Calculated properties

compound, system, theory, remark, result
"hydroxylated monoclinic HfO2(-111), with 2.3 terminal OH and 2.3 bridging OH per nm²", "surface O atom (bonded to Hf, and to Hf of the adsorbate; accepting an H bond from O; level with the adsorbate-free surface's top heavy atom) beside the adsorbed product of the step O-Hf(NEtMe)3* → O-HfH(NEtMe)2* + MeN=CHMe (earlier: Hf(NEtMe)4 binds at O-H and loses NEtMe as HNEtMe), coverage 0.76 per nm²", PBEsol ΔSCF on r2SCAN+rVV10 geometries, "its lab check passed, but had no case like this; the product may have lower forms", "O 1s core ionization energy (relative to the vacuum level of the surface with no adsorbate, calibrated using one experimental peak) 535.24 eV; binding energy offset of the oxygen 1s photoemission peak from the substrate's own peak -0.10 eV"
amorphous Al2O3 with 7.2 F per nm², "surface O atom (bonded to Al, and to B of the adsorbate; 0.3 Å above the adsorbate-free surface's top heavy atom) beside reacted BCl3 (split into BCl2 (on O) and Cl (on Al)), coverage 0.90 per nm²", r2SCAN ΔSCF on r2SCAN+rVV10 geometries, "its lab check passed, but had no case like this; one small patch, and a learned potential made the glass; the surface is metastable, as it has a lower form; other products may be lower", "O 1s core ionization energy (relative to the vacuum level of the surface with no adsorbate, calibrated using one experimental peak) 538.26 eV; binding energy offset of the oxygen 1s photoemission peak from the substrate's own peak 0.54 eV; initial-state term of ΔEB(O 1s) relative to the substrate line -0.09 eV; final-state (screening) contribution to the O 1s binding energy shift from the substrate line 0.63 eV"
amorphous SiO2 bearing 4.1 silicon-bound CH3 groups per square nanometer, "surface O atom (bonded to 2 Si, and to Al of the adsorbate; 1.5 Å below the adsorbate-free surface's top heavy atom) beside intact adsorbed AlEt3, coverage 0.69 × 10¹⁴ cm⁻²", PBEsol ΔSCF on r2SCAN+rVV10 geometries, "its lab check passed, but had no case like this; one small patch, and a learned potential made the glass; at best metastable, as a reacted form is lower", "O 1s core ionization energy (relative to the vacuum level of the surface with no adsorbate, calibrated using one experimental peak) 537.79 eV; binding energy offset of the oxygen 1s photoemission peak from the substrate's own peak 0.48 eV"
bare non-crystalline InGaZnO4, "surface O atom (bonded to Ga, and to Si of the adsorbate; 0.2 Å above the adsorbate-free surface's top heavy atom) beside reacted SiH4 (split into SiH3 (on O) and H (on Ga)), coverage 0.86 × 10¹⁴ cm⁻²", HSE06 ΔSCF on r2SCAN+rVV10 geometries, "its lab check passed, but had no case like this; one small patch, and a learned potential made the glass; other products may be lower", "O 1s core ionization energy (relative to the vacuum level of the surface with no adsorbate, calibrated using one experimental peak) 536.41 eV; binding energy offset of the oxygen 1s photoemission peak from the substrate's own peak 0.37 eV"
clean (-111) face of ZrO2 in the monoclinic phase, "surface O atom (bonded to 2 Zr, and to Hf of the adsorbate; 0.1 Å above the adsorbate-free surface's top heavy atom) beside intact adsorbed HfCl4, coverage 0.75 × 10¹⁴ cm⁻²", r2SCAN ΔSCF on r2SCAN+rVV10 geometries, "its lab check passed, but had no case like this; partly dissociated, with a bond stretched by over 18%", "O 1s core ionization energy (relative to the vacuum level of the surface with no adsorbate, calibrated using one experimental peak) 535.32 eV; binding energy offset of the oxygen 1s photoemission peak from the substrate's own peak 0.17 eV; initial-state term of ΔEB(O 1s) relative to the substrate line 0.04 eV; final-state (screening) contribution to the O 1s binding energy shift from the substrate line 0.13 eV"
β-Si3N4(0001) termination carrying 6.0 OH + 6.0 NH per nm², "surface O atom (bonded to Si, and to Si of the adsorbate; accepting an H bond from N; level with the adsorbate-free surface's top heavy atom) beside the adsorbed product of the step O-H* + SiMe3(NMe2) → O-SiMe3* + HNMe2, coverage 0.67 × 10¹⁴ cm⁻²", HSE06 ΔSCF on r2SCAN+rVV10 geometries, "its lab check passed, but had no case like this; the surface is metastable, as it has a lower form; the product may have lower forms", "O 1s core ionization energy (relative to the vacuum level of the surface with no adsorbate, calibrated using one experimental peak) 537.24 eV"
bare TiN(100), "O atom (bonded to O, and to Ti of the surface; one of 2 alike) of intact adsorbed O2, coverage 0.86 per nm²", r2SCAN ΔSCF on r2SCAN+rVV10 geometries, "its lab check passed, but had no case like this", binding energy Eb of the oxygen 1s level with respect to the Fermi energy after calibration to one experimental line 531.11 eV
Ir(111) surface with a 1/4 ML (2×2) oxygen overlayer in fcc hollow sites, "O atom (bonded to N) of intact adsorbed NO, coverage 0.98 × 10¹⁴ cm⁻²", RPBE ΔSCF on r2SCAN+rVV10 geometries, -, binding energy Eb of the oxygen 1s level with respect to the Fermi energy after calibration to one experimental line 532.74 eV